DFT results

Nb migration by the vacancy mechanism in PtAl2 [Fm-3m] (on Al's site, paired with a vacancy of Al) was studied in RPBE on r²SCAN geometries (remark: the same calculation in r2SCAN missed its lab check), where its activation energy for diffusion with a frozen-in vacancy concentration equals 1.04 eV.